Simulation summary

| crystal | space group | system | theory | remark | result |
|---|---|---|---|---|---|
| orthorhombic CuFeLa4O8 | Cmmm | - | DFT (PBEsol) | - | electronic DOS in a window of about ±0.4 eV centered on the Fermi energy 0.104 states/eV per atom; electron spin polarization in an energy window around E_F -17.05 %; maximum atom-resolved spin moment 2.668 μB |
| monoclinic AlGa2InO6 | Cm | - | MACE-MPA-0 (machine-learned potential) | - | lowest optical-branch frequency at the BZ center (negative for an imaginary mode) 86.68 1/cm |
| cubic perovskite ZrBaO3 | - | starting from the Amm2 structure | BLYP | doubtful: it includes the strain energy of another functional's geometry | total energy with respect to the P63/mmc structure -50.25 meV atom⁻¹ |
| rhombohedral In2Y3N5 | R-3m | - | DFT (PBE) | - | Debye temperature Θ_D from the average sound velocity 480.1 K |